When the (010) surface of Y3AlO6 (Cm) (6.9 Å film) is calculated with revPBE, the ionization potential is 4.51 eV.
When AlInGa2O6 (R3) is calculated with WC (remark: doubtful: it includes the strain energy of another functional's geometry), the energy of formation is -2.08 eV per atom.
We ran r2SCAN on the I_Cl defect in a sheet of yttrium monochloride (1 in 18) and found that its work function is 4.46 eV.
When P substituting for C in Zr5C2N3 (R-3m) (16.7% P) is calculated with PBE (remark: doubtful: differences from other cells or methods may come from unequal k-meshes, smearings or other settings), the density of states within about 0.4 eV of the Fermi level is 0.284 states/eV per atom.
We ran r2SCAN on Na2Se2S (Cmc21) and found that its theoretical band gap is 1.01 eV.
When a (100)-oriented surface of Ag2PdSn (Pmmn) (4.7 Å film) is calculated with PBEsol, the surface energy is 0.93 J/m².
We ran PBE+D3(BJ) on the (11-20) surface of CdHgBe2S4 (P3m1) (5.6 Å film) (remark: doubtful: it includes the strain energy of another functional's geometry) and found that its surface energy is 0.50 J/m².
When the O_As defect in a sheet of boron monoarsenide (1 in 16) is calculated with PBEsol, the work function is 4.05 eV.
We ran PBEsol on the (11-20) surface of Ga5As4Sb (R3m) (4.1 Å film) (remark: doubtful: it includes the strain energy of another functional's geometry) and found that its surface energy is 0.53 J/m².
When Al5Cu2Ni3 (C2/m) is calculated with PBE, the mean distance from Cu to its 10 nearest neighbours is 2.555 Å and the mean distance from Ni to its 10 nearest neighbours is 2.525 Å.
When the V_N^× defect (site 2 of 4) in trigermanium tetranitride (P31c) (28-atom cell, N-rich) is calculated with PET-OMat-S+D3(BJ) (machine-learned potential), the defect formation energy is 2.62 eV.
We ran PBE on the V_Ge^× defect in C11b molybdenum digermanide (27-atom cell, Ge-rich) and found that its defect formation energy is 1.80 eV.
When a (11-20)-oriented surface of YAlN2 (R3m) (3.4 Å film) is calculated with PBE, the ionization potential is 3.27 eV.
We ran HSE06 on a sheet of In4Te2SeS (remark: doubtful: it includes the strain energy of another functional's geometry) and found that its energy of mixing from In2TeSe and In2TeS as such sheets is -0.458 meV/atom.
When a sheet of GeSb2STe3 (R3m) (1 layer) is calculated with LDA (remark: doubtful), the electron affinity is 5.01 eV.
We ran HSEsol on a sheet of BiSbSe2Te (C2/m) (2 layers) and found that its ionization potential is 5.66 eV.
When a (11-20)-oriented surface of GeSi4C (P3m1) (3.6 Å film) is calculated with PBE, the ionization potential is 4.79 eV.
When the Sc_La defect in 2H-lanthanum(II) bromide (1 in 8) is calculated with optB88-vdW (remark: doubtful: it includes the strain energy of another functional's geometry), the substitution energy is 0.63 eV.
When a (11-20)-oriented surface of ZnSnAsSb (R3m) (4.3 Å film) is calculated with PBEsol, the ionization potential is 4.89 eV.
We ran r2SCAN on TiFeCo2 (Fm-3m) and found that its largest spin moment on one atom is 3.074 μB.
We ran PBEsol on a (111)-oriented surface of Co3Mn (Pm-3m) (3.9 Å film) (remark: doubtful) and found that its mean distance to the nearest neighbour is 2.291 Å, its distance between the film's outermost nuclei is 1.893 Å and its shortest distance between two atoms is 2.291 Å.
We ran LDA on MnBi2Se2Te2 (R-3m) (remark: without LO-TO splitting) and found that its top optical phonon is 175 cm⁻¹.
We ran PBEsol on the (100) surface of Hf2CSi (Pmn21) (8.0 Å film) and found that its mean distance to the nearest neighbour is 2.259 Å, its distance between the film's outermost nuclei is 7.357 Å and its shortest distance between two atoms is 2.071 Å.
When the (0001) surface of TaGe2 (P6222) (11.2 Å film) is calculated with PBE (remark: doubtful: it includes the strain energy of another functional's geometry), the surface energy is 1.68 J/m².
We ran PBE on C15 Be2Cu and found that its density of states within about 0.4 eV of the Fermi level is 0.165 states/eV per atom.
We ran WC on FePt2Ag (C2/m) and found that its net moment is 1.02 μB per atom.
When a (100)-oriented surface of yttrium tetraboride (P4/mbm) (3.5 Å film) is calculated with PBE, the density of states within about 0.2 eV of the Fermi level is 0.325 states/eV per atom.
We ran HSE06@PBE on cinnabar-type mercury(II) telluride and found that its theoretical smallest direct gap is 1.030 eV. Experiment gives HgTe (F-43m) a band gap of 0.0 eV (300 K).
When a (100)-oriented surface of Ga2InPAs2 (I-4m2) (6.1 Å film) is calculated with PBE+D3(BJ), the ionization potential is 4.79 eV.
We ran PBE on Zr3TiN4 (Pm-3m) and found that its density of states within about 0.4 eV of the Fermi level is 0.393 states/eV per atom.
When VTaC2 (P4/mmm) is calculated with PBEsol (remark: without LO-TO splitting), the top optical phonon is 700 cm⁻¹.
We ran PBE on a (010)-oriented surface of BiSbSTe2 (C2/m) (8.4 Å film) and found that its ionization potential is 4.98 eV.